First-principles data

thermal ALD of rhodium on Rh(111) with [RhCl(PF₃)₂]2 as the precursor and CH₃OH as the co-reactant (doses: 10 Pa for 2 s then 100 Pa for 10 s, with 5 s purges) was studied in a mean-field microkinetic model on rev-vdW-DF2 (worse than guessing on published processes) (remark: this model missed its lab check; self-limited growth; growth that counts as self-limited may still rise with the dose), where its net Rh growth per cycle at 400 °C equals 6.7 atoms/nm². thermal ALD growth of RhSi on silicon-terminated RhSi(011) (MnP structure type, b < a < c) from rhodium acetylacetonate, Rh(acac)3, followed by SiH₃CH₃ (doses: 10 Pa for 2 s then 100 Pa for 10 s, with 5 s purges, acac: acetylacetonate) was studied in a mean-field microkinetic model on rev-vdW-DF2 (worse than guessing on published processes) (remark: this model missed its lab check; growth from the precursor alone may be false; the model has no sink for the precursor's carbon, so any that stays limits growth; no growth of RhSi, with solid C favoured; that may be false, as this functional puts deposition too far uphill; not yet steady), where its net Rh growth per cycle at 100 °C equals 0.00 atoms/nm², its net Si growth per cycle at 100 °C equals 0.011 atoms/nm², its net Rh growth per cycle at 200 °C equals 0.0068 atoms/nm² and its net Si growth per cycle at 200 °C equals 0.0090 atoms/nm².